First-principles data

crystal, case, method, remark, adiabatic ionization energy [eV]
gaseous Zn(NHtBu), name: (tert-butylamido)zinc, r2SCAN-D4//ωB97X-D3(BJ), not checked against measurements; the ion is at best metastable, 7.38
gaseous CF3Br, name: bromotrifluoromethane, ωB97M-V//ωB97X-D3(BJ), a structure keeps a stray imaginary mode, 11.23